## gaseous CrF5, name: chromium pentafluoride
binary-encounter-Bethe (BEB) theory on Hartree-Fock orbitals with an ωB97M-V threshold results
remark: not checked against measurements; its ionization threshold is unsure
15 eV total electron ionisation (EI) cross-section: 0.0259 Å²
20 eV total electron ionisation (EI) cross-section: 0.297 Å²
30 eV total electron ionisation (EI) cross-section: 2.31 Å²

## gaseous ClF2, name: chlorine difluoride
binary-encounter-Bethe (BEB) theory on G0W0 levels//ωB97X-D3(BJ) results
remark: not checked against measurements
15 eV total electron ionisation (EI) cross-section: 0.155 Å²
20 eV total electron ionisation (EI) cross-section: 1.01 Å²
30 eV total electron ionisation (EI) cross-section: 2.74 Å²
50 eV total electron ionisation (EI) cross-section: 4.60 Å²
70 eV total electron ionisation (EI) cross-section: 5.32 Å²
100 eV total electron ionisation (EI) cross-section: 5.58 Å²

## gaseous WF5(OEt), name: ethoxopentafluorotungsten
binary-encounter-Bethe (BEB) theory on G0W0 levels//ωB97X-D3(BJ) results
remark: not checked against measurements
15 eV total electron ionisation (EI) cross-section: 0.317 Å²
20 eV total electron ionisation (EI) cross-section: 2.96 Å²
30 eV total electron ionisation (EI) cross-section: 8.23 Å²
50 eV total electron ionisation (EI) cross-section: 13.7 Å²
70 eV total electron ionisation (EI) cross-section: 15.8 Å²
100 eV total electron ionisation (EI) cross-section: 16.6 Å²

## gaseous N2O, name: nitrous oxide
binary-encounter-Bethe (BEB) theory on G0W0 levels//ωB97X-D3(BJ) results
remark: not checked against measurements
15 eV total electron ionisation (EI) cross-section: 0.206 Å²
20 eV total electron ionisation (EI) cross-section: 0.789 Å²
30 eV total electron ionisation (EI) cross-section: 2.17 Å²
50 eV total electron ionisation (EI) cross-section: 3.60 Å²
70 eV total electron ionisation (EI) cross-section: 4.14 Å²
100 eV total electron ionisation (EI) cross-section: 4.32 Å²